Calculated properties

* GaLaSr2O5 [Fmmm]: HSE06 hybrid DFT theoretical direct gap Eg^dir 5.06 eV
* PCl9 [C2]: r²SCAN+D4 theoretical direct gap Eg^dir 2.52 eV
* calcium metaborate (CaB2O4) [Imm2], no spin: r2SCAN meta-GGA theoretical direct gap Eg^dir 6.63 eV
* BaSnS3 [Pnma]: HSE06 hybrid DFT theoretical direct gap Eg^dir 1.94 eV
* Ag2KCs2Cl5 [Immm]: HSE06 hybrid DFT theoretical direct gap Eg^dir 4.31 eV, volumetric mass density 3.48 g/cm3
* MgCm2TiO6 [R-3]: HSE06 hybrid DFT theoretical direct gap Eg^dir 4.89 eV
* S2O3Cl4 [P3]: HSE06 hybrid DFT theoretical direct gap Eg^dir 3.37 eV
* PdGeF6 [R-3]: HSE06 hybrid DFT theoretical direct gap Eg^dir 4.29 eV, volumetric mass density 4.54 g/cm3
* Cr7Cs2O16 [P-42m]: HSE06 hybrid DFT theoretical direct gap Eg^dir 1.80 eV
* Mg2NbN3 [Cmc21]: HSE06 hybrid DFT theoretical direct gap Eg^dir 3.96 eV
* BaSeF [C2/m]: HSE06 hybrid DFT theoretical direct gap Eg^dir 2.98 eV
* CrTiOsO6 [P42nm]: r²SCAN+U theoretical direct gap Eg^dir 0.98 eV
* MgSbSe2Br [C2/m]: HSE06 hybrid DFT theoretical direct gap Eg^dir 2.37 eV
* CsRbPaF7 [Cmme]: HSE06 hybrid DFT theoretical direct gap Eg^dir 6.57 eV
* MnFeO3 [Cc]: r²SCAN+U theoretical direct gap Eg^dir 1.55 eV
* RhNbO4 [C2/m]: HSE06 hybrid DFT theoretical direct gap Eg^dir 2.28 eV
* lutetium(III) bromide (LuBr3) [R-3]: DFT (PBE) theoretical direct gap Eg^dir 4.44 eV
* ReSiO4 [I41md]: HSE06 hybrid DFT theoretical direct gap Eg^dir 1.86 eV
* K2NiSe2 [Immm]: HSE06 hybrid DFT theoretical direct gap Eg^dir 2.67 eV
* In2NaKPo4 [P4/mcc]: HSE06 hybrid DFT theoretical direct gap Eg^dir 0.94 eV
* LiRhSnO4 [Imma]: HSE06 hybrid DFT theoretical direct gap Eg^dir 3.40 eV
* CdTl4F6 [I4/mmm]: HSEsol theoretical direct gap Eg^dir 4.05 eV, volumetric mass density 8.05 g/cm3, energy above the convex hull of competing phases 22 meV/atom
* LuLiRb2F6 [Fm-3m]: HSE06 hybrid DFT theoretical direct gap Eg^dir 9.06 eV, volumetric mass density 4.95 g/cm3, energy above the convex hull of competing phases 19 meV/atom
* Mg5Te3O12 [P1]: HSE06 hybrid DFT theoretical direct gap Eg^dir 4.79 eV